First-principles data

| Crystal | Space group | Case | Method | Remark | Result |
|---|---|---|---|---|---|
| m-zirconium oxide | - | carbon–magnesium defect pair (C_O–Mg_Zr), defect charge +2, O site with CN = 3, host d(O–Zr) = 2.05–2.16 Å | DFT (r2SCAN) | - | net atomic charge from Bader analysis for one O atom 1.5 Å from the center of the defect -1.32 e; net atomic charge from Bader analysis for one O atom 1.7 Å from the center of the defect -1.31 e; net atomic charge from Bader analysis for one O atom 2.3 Å from the center of the defect -1.40 e; net atomic charge from Bader analysis for one O atom 2.7 Å from the center of the defect -1.40 e; Zr Bader charge (mean of 2 atoms, 3.0 Å from defect centre) 2.62 e; net atomic charge from Bader analysis for one O atom 3.0 Å from the center of the defect -1.38 e |
| α-cristobalite SiO2(101) slab with single (Q3) silanols at a coverage of 4.9 nm⁻² | - | surface O atom (bonded to Si, and to Mo of the adsorbate; 0.1 Å above the adsorbate-free surface's top heavy atom) beside the adsorbed product of the step O-MoOCl3* + H2O → O-MoCl3(OH)2* (earlier: MoOCl4 binds at O-H and loses Cl as HCl), adsorbate coverage of 0.61 per nm² | r²SCAN on r²SCAN+rVV10 geometries | the product may have lower forms | ground-state q_Bader(O) -1.24 e; O Bader charge (core-hole state, incl. hole charge) -0.80 e |
| hydroxyl-terminated α-Al2O3(0001) at a bridging OH coverage of 15.3 nm⁻² | - | surface O atom (bonded to H and 2 Al, and to Ti of the adsorbate; donating 2 H bonds to O; 0.1 Å below the adsorbate-free surface's top heavy atom) beside the adsorbed product of the step O-H* + O-TiCl3* → (O)2TiCl2* + HCl (earlier: TiCl4 binds at O-H and loses Cl as HCl), adsorbate coverage of 0.73 per nm² | r²SCAN on r²SCAN+rVV10 geometries | the product may have lower forms | ground-state q_Bader(O) -1.49 e; O Bader charge (core-hole state, incl. hole charge) -0.95 e |
| amorphous InGaZnO4 with 6.9 OH groups/nm² | - | surface O atom (bonded to H and Ga, and to Ta of the adsorbate; 0.3 Å below the adsorbate-free surface's top heavy atom) beside the adsorbed product of the step O-TaCl4* + H2O → O-TaCl3(OH)* + HCl (earlier: TaCl5 binds at O-H and loses Cl as HCl), adsorbate coverage of 0.86 per nm² | r²SCAN on r²SCAN+rVV10 geometries | one small patch, and a learned potential made the glass; the surface is metastable, as it has a lower form; the product may have lower forms | ground-state q_Bader(O) -1.30 e; O Bader charge (core-hole state, incl. hole charge) -0.99 e |
| monoclinic HfO2 | P21/c | vacancy of O next to a vacancy of O, charge -2, on the O site with 4 Hf at 2.14 to 2.25 Å, atom: O with 3 Hf at 2.00 to 2.33 Å, 4.0 Å from the defect | DFT (r2SCAN) | the ground state's spin is unsure; the vacancy's electrons may be shared out unevenly | O Bader charge q (ground state) -1.29 e; Δq_Bader(O) relative to the pristine bulk 0.00 e |